DFT results

formula	space group	system	method	remark	result	observed
cubic calcium hafnium oxide (Ca$_6$HfO$_8$)	Fm-3m	-	r²SCAN+rVV10	-	formation energy per atom -3.41 eV per atom	-
SrTlB2O6	R-3	-	MACE-MPA-0 (machine-learned potential)	-	Hill shear modulus 24.77 GPa; VRH Young's modulus 66.68 GPa; second-order elastic constant C$_{11}$ 128.9 GPa; second-order elastic constant C$_{12}$ 64.71 GPa; second-order elastic constant C$_{13}$ 51.44 GPa; second-order elastic constant C$_{33}$ 81.42 GPa	-
monoclinic potassium yttrium bismuth sulfide (K$_2$YBiS$_4$)	P2/m	+2.25% strain applied along the [100] axis	HISS+SOC	-	cell volume per atom 26.7 Å^3/atom	-
stannite-type Ag$_2$GeS$_4$Zn	-	-	DFT-LDA	-	formation energy per atom -0.46 eV per atom	Ag2GeS4Zn (phase not stated): formation enthalpy -448.9 kJ/mol (298.15 K, from equilibrium with GeS, Ge and ZnS, extrapolated from about 500 K, EMF of galvanic cells)
CuAlSSe	Cc	-	rSCAN	-	effective mass of electrons 0.19 m₀	-
cubic CaAg$_2$In intermetallic	Fm-3m	external pressure of 4.5 GPa	PET-MAD-S 1.6 (machine-learned potential)	without LO-TO splitting	highest phonon wavenumber at q = 0 (without LO–TO splitting) 220 cm^-1	-
ScRhGa	P-6m2	-	r²SCAN	-	formation energy per atom -0.86 eV per atom	-
tetragonal BPSi$_2$	I-42d	external pressure of 2 GPa	vdW-DF3-opt1	-	lowest zone-centre optic mode frequency (negative when imaginary) 197.5 cm^-1	-
cubic barium indium oxide (Ba$_3$InO)	Pm-3m	-	SCAN	-	density of states within about 0.4 eV of the Fermi energy 0.754 states/eV per atom	-
orthorhombic CdHg$_4$Se$_3$Te$_2$	Imm2	ε$_{biax}$ = -0.8% in the (001) plane	GGA-PBEsol	without LO-TO splitting	highest phonon wavenumber at q = 0 (without LO–TO splitting) 170 cm^-1	-
orthorhombic CdSe$_2$Te$_6$Zn$_7$	Pmm2	ε$_{biax}$ = +1.6% in the (010) plane	r²SCAN	-	low-frequency dielectric constant 10.9	-
tetragonal Hf$_4$RhAg intermetallic	P4/mmm	-	HSE	-	density of states within about 0.4 eV of the Fermi energy 0.440 states/eV per atom	-
cubic NiRu intermetallic	Pm-3m	lattice parameters set to NiMn values	HSE	-	density of states within about 0.2 eV of the Fermi energy 0.919 states/eV per atom; spin polarisation near the Fermi level -19.31 %; maximum local spin moment 0.775 μ_B	-
monoclinic CuRuCo$_4$Ni$_4$ intermetallic	P2/m	-	r²SCAN	-	formation energy per atom 0.08 eV per atom	-
tetragonal calcium platinum nitride (CaPtN)	P4$_2$/mmc	ε$_{biax}$ = +3% in the (110) plane	GGA-PBEsol	-	density of states within about 0.2 eV of the Fermi energy 0.285 states/eV per atom; energy difference ΔE with respect to the unstrained lattice 10.11 meV per atom; ⟨σ$_∥$⟩ (tension positive) 3.143 GPa	-
CdSiP2	I-42d	-	DFT-LDA	-	formation energy per atom -0.20 eV per atom	formation enthalpy -108.8 kJ/mol